DFT results

crystal	space group	method	largest atomic moment [μB]	magnetisation [T]	size of the spin polarisation at Fermi level [%]	lead of parallel spins over the best other order [meV per magnetic atom]
CoRu3	P-6m2, hexagonal	r²SCAN	1.82	0.37	15	22